Calculated properties

| Formula | Space group | Case | Functional | Remark | Result |
|---|---|---|---|---|---|
| AlSb (aluminum antimonide) | F-43m | substitutional Nb on the Al site | HSE06 hybrid DFT | spin-orbit coupling matters here, and is left out; less sure for a partly filled d or f shell; a charge may not be stable | (1+/0) donor level above the valence band 0.07 eV; donor ionization energy (1+/0) 1.68 eV; (1-/2-) double acceptor level above the valence band 1.67 eV; (1-/2-) double acceptor level below the conduction band 0.09 eV |
| Cl adatom on free-standing monolayer 2H-WTe2 | - | - | dielectric-dependent range-separated hybrid r²SCAN | such values missed their lab check | (1+/0) donor level above the valence band 0.45 eV; donor ionization energy (1+/0) 1.45 eV; ε(+1/0) − E_vac -4.75 eV; acceptor ionization energy (0/1-) 0.66 eV; (0/1-) acceptor level below the conduction band 1.24 eV; ε(0/-1) − E_vac -4.54 eV |
| baddeleyite-type hafnium oxide | - | O monovacancy adjacent to substitutional N on the O site, first O site 3-coordinate by Hf, mean 2.08 Å, second O site 3-coordinate by Hf, mean 2.08 Å, spin-only moments 0 μB (charge +3) and 1 μB (charge +2), charge +2 in a higher-lying local minimum | HSE06 hybrid DFT | one charge is never the lowest (negative U) | (3+/2+) triple donor level above the valence band 3.73 eV; (3+/2+) triple donor level below the conduction band 1.99 eV |
| CO-substituted 1T-HfS2 single layer, CO on the S sublattice, free-standing | - | - | r²SCAN+rVV10 + spin-orbit coupling | the same atoms are lower as another defect; such values missed their lab check | acceptor ionization energy (0/1-) 1.15 eV; (0/1-) acceptor level below the conduction band 0.42 eV; ε(0/-1) − E_vac -5.49 eV; (2+/0) transition level above the valence band 0.63 eV; (2+/0) transition level below the conduction band 0.93 eV; ε(+2/0) − E_vac -6.01 eV |
| 4H-SiC | P63mc | vacancy of C next to interstitial H, on the quasi-cubic site of C, net spin 0 μB at charge +1 and 1 μB at charge 0 | DD-r²SCAN | - | (1+/0) donor level above the valence band 2.06 eV; donor ionization energy (1+/0) 1.44 eV |
| w-aluminum nitride | - | substitutional Y on the Al site, net magnetization 1 μB (q = +1), 0 μB (q = 0) | r2SCAN meta-GGA | one charge would lose its carrier to a band; this method missed its lab check | (1+/0) donor level above the valence band -0.24 eV; donor ionization energy (1+/0) 5.15 eV |
| B1 lead sulfide | - | substitutional Mo on the Pb site | G0W0 from r²SCAN + r²SCAN+rVV10 relaxation energies | spin-orbit coupling matters here, and is left out; less sure for a partly filled d or f shell; a charge may not be stable; not converged with the cell's size; not checked against measurements | (4+/3+) transition level above the valence band 0.33 eV |
| rutile SnO2 | P42/mnm | Cu on Sn's site, net spin 4 μB at charge +1 and 3 μB at charge 0, in a metastable form at charge 0 | HSE06 hybrid DFT | the spin is unsure | (1+/0) donor level above the valence band 0.42 eV; donor ionization energy (1+/0) 2.45 eV |
| amorphous La2Hf2O7 with one added Ru atom | - | mean of per-cell minimum-energy sites | DD-PBE0 on r²SCAN geometries | not checked against measurements; a learned potential made the glass | (4+/2+) transition level above the valence band 2.31 eV; (2+/1+) double donor level above the valence band 3.05 eV; (1+/0) donor level above the valence band 3.43 eV; acceptor ionization energy (0/1-) 4.45 eV |
| an extra Co atom in amorphous Na2Si2O5 | - | mean over cells' lowest sites | PBEsol on r²SCAN geometries | not checked against measurements; a learned potential made the glass; inside a band | (3+/2+) triple donor level above the valence band -0.49 eV |
| ZB gallium arsenide | - | Ga monovacancy adjacent to substitutional N on the As site, lowest-energy configuration for each charge state | r2SCAN meta-GGA | the spin is unsure | (1-/2-) double acceptor level above the valence band 0.30 eV; pressure coefficient of the (-1/-2) transition level relative to the valence band maximum -4 meV/GPa; pressure dependence of the (-1/-2) level depth below EC, d(EC − ET)/dP 115 meV/GPa |
| ferroelectric LiNbO3 | R3c | Ba on Nb's site | DD-RSH-CAM | - | (3+/1+) transition level above the valence band 2.46 eV; (3+/1+) transition level below the conduction band 3.74 eV; (1+/1-) transition level above the valence band 2.69 eV; (1+/1-) transition level below the conduction band 3.50 eV; (1-/3-) transition level above the valence band 3.10 eV; (1-/3-) transition level below the conduction band 3.09 eV |
| Al7ScN8 | Cm | substitutional Ce on the Sc site, atomically ordered alloy | G0W0 from r²SCAN + r²SCAN relaxation energies | less sure for a partly filled d or f shell; the host's gap may be too narrow; a doubtful quasiparticle; not converged with the cell's size; not checked against measurements | (1+/0) donor level above the valence band 3.20 eV |
| rutile germanium dioxide | - | substitutional vanadium on the Ge site | r²SCAN with HSE06 band edges | less sure for a partly filled d or f shell; the host's gap may be too narrow; this method missed its lab check | (1+/0) donor level above the valence band 1.34 eV; donor ionization energy (1+/0) 2.42 eV; acceptor ionization energy (0/1-) 3.17 eV; (0/1-) acceptor level below the conduction band 0.58 eV |
| AlInP2 | P-4m2 | Cr interstitial | r²SCAN with HSE06 band edges | a lower state may be missing; less sure for a partly filled d or f shell; a charge may not be stable | (2+/1+) double donor level above the valence band 0.28 eV; (2+/1+) double donor level below the conduction band 1.99 eV |
| cubic diamond (carbon) | - | Ge substitutional adjacent to a B substitutional, lowest-energy configuration for each charge state | r2SCAN meta-GGA | - | (1+/0) donor level above the valence band 0.05 eV; pressure coefficient of the (+1/0) transition level relative to the valence band maximum 1 meV/GPa; pressure dependence of the (+1/0) level depth below EC, d(EC − ET)/dP 4 meV/GPa |